anion-first junction between Ga$_3$InPAs$_3$ and underlying AlGa$_3$As$_2$Sb$_2$ held at −1% strain / VASP (LAK) (remark: positive if it keeps its carrier in the second material) / valence band offset 0.346 eV / conduction band offset 0.0310 eV
InAs on Ga2AsSb at +0.5% strain, cation first / our DFT code (r2SCAN) (remark: positive if it keeps its carrier in the second material) / valence band offset 0.286 eV / conduction band offset -0.313 eV
MgCd$_3$S$_3$Te-on-InAs stack (InAs strain −1.5%, cation-first sequence) / VASP (LAK) (remark: positive if it keeps its carrier in the second material) / valence band offset 1.39 eV / conduction band offset -0.200 eV
InAs on GaInAs2 at +0.25% strain, cation first / VASP (LAK) (remark: positive if it keeps its carrier in the second material) / valence band offset -0.110 eV / conduction band offset -0.0436 eV